DFT results

Within GGA-PBEsol, the (110) surface of Cu2SnSSe2 (space group Cmc21) (17.6 Å film) is found to have an ionization potential of 5.0 eV.

Within SCAN+rVV10, the (001) surface of PdSnS (space group P213) (6.1 Å film) is found to have an ionization potential of 4.8 eV.

The (100) face of β-RbCrCl₃ (12.0 Å film) was studied in HSE (remark: not the ground state), where its ionization potential equals 5.1 eV.

Within GGA-PBEsol, the (010) face of Mg₂ZrO₄ (space group C2/m) (6.6 Å film) is found to have an ionization potential of 5.3 eV.

Within TASK, the (110) face of chalcopyrite CdSiSb₂ (4.5 Å film) is found to have an ionization potential of 5.2 eV.

The (010) surface of KAsF6 (space group C2/m) (11.5 Å film) was studied in DFT-LDA, where its ionization potential equals 9.7 eV.

An isolated sheet of InAlS₃ (space group C2/m) (1 layer) was studied in HSE06+D3, where its ionization potential equals 7.7 eV.

Within HSE, neutral zinc on the cadmium site (ZnCd) in a sheet of CdZn₂Se₃ (36-atom cell) is found to have an ionization potential of 6.6 eV.

Within HSE, the (110) face of AgBiSF₂ (space group Cmcm) (11.0 Å film) is found to have an ionization potential of 6.7 eV.

The (010) face of ordered RbAuSe₀.₅Te₀.₅ (space group Amm2) (10.5 Å film) was studied in SG4 (remark: doubtful: the cells may differ in a second way, such as a distortion that only some of them made, so their differences needn't come from the stated change), where its ionization potential equals 4.0 eV.

Within GGA-PBEsol, the (010) surface of Ag2GeS2Te (space group Imm2) (17.8 Å film) is found to have an ionization potential of 4.9 eV.

Within HSE, the (100) face of HgS (space group Pmn2₁) (15.3 Å film) is found to have an ionization potential of 6.0 eV. In the lab, HgS (phase not stated) shows an ionisation energy of 5.9 eV (photoelectric threshold).

Within r²SCAN, the (112̄0) face of HfZr₂SiC₄ (space group P3m1) (5.2 Å film) is found to have an ionization potential of 3.1 eV.

The (100) face of PbSn₂S₂Se (space group Cmc2₁) (11.3 Å film) was studied in OFR2, where its ionization potential equals 4.4 eV.

A neutral missing oxygen atom (VO) (1-fold site) in a sheet of CoTeMoO₆ (36-atom cell) was studied in HSE (remark: not the ground state; doubtful), where its ionization potential equals 6.1 eV.

An isolated sheet of RuI₃ was studied in HSE (remark: doubtful), where its ionization potential equals 6.0 eV.

The (100) face of K₄AgCl₅ (space group I4) (9.5 Å film) was studied in GGA-PBEsol, where its ionization potential equals 5.0 eV.

Within PBEsol+U, the (110) face of CuAsO₄ (space group I4₁md) (6.7 Å film) is found to have an ionization potential of 8.0 eV.

The (110) surface of cubic Cs2NaAlF6 (space group Fm-3m) (6.1 Å film) was studied in HSE, where its ionization potential equals 8.3 eV.

Within r²SCAN, the (112̄0) face of FrZnAs (space group P6̄m2) (8.5 Å film) is found to have an ionization potential of 3.3 eV.

An isolated sheet of HPbOI (space group C2/m) (1 layer) was studied in DFT-LDA, where its ionization potential equals 5.9 eV.

Within HSE, the (010) face of HgIn₂PbCl₄ (space group C2/m) (8.7 Å film) is found to have an ionization potential of 5.7 eV.

Within BLYP, the (112̄0) face of SrFeO₆I (space group P312) (10.4 Å film) (remark: not the ground state) is found to have an ionization potential of 5.4 eV.

Within HSE, the (100) face of ordered Si₀.₅Ge₀.₂₅Sn₀.₂₅ (space group P2/m) (6.7 Å film, hydrogen-capped) is found to have an ionization potential of 4.6 eV.

Within HSE12s, the (100) surface of Ba2YO3F (space group P4/nmm) (4.3 Å film) is found to have an ionization potential of 4.8 eV.

The (010) face of Pb₃SnSSe₃ (space group Cm) (8.5 Å film) was studied in r²SCAN, where its ionization potential equals 4.7 eV.

Within HSE, a neutral missing chlorine atom (VCl) (next to 1 Mg and 2 Mn) in a sheet of Mg₂MnCl₆ (27-atom cell) is found to have an ionization potential of 5.1 eV.

Within BEEF-vdW, the (001) face of ordered Si₀.₅Ge₀.₅ (space group Fmmm) (14.6 Å film, hydrogen-capped) is found to have an ionization potential of 4.6 eV.

An isolated sheet of MoSSe (space group R3m) (1 layer) was studied in r²SCAN+D3(BJ) (remark: doubtful), where its ionization potential equals 6.2 eV.

The (100) face of IrSbS (space group Pca2₁) (12.1 Å film) was studied in HISS, where its ionization potential equals 5.6 eV.

The (112̄0) face of ordered Ba₀.₅Ca₀.₅S (space group P6₃/mmc) (8.3 Å film) was studied in r²SCAN, where its ionization potential equals 4.1 eV.

Within GGA-PBEsol, the (100) face of TeO₂ (space group Fdd2) (9.7 Å film) is found to have an ionization potential of 6.3 eV.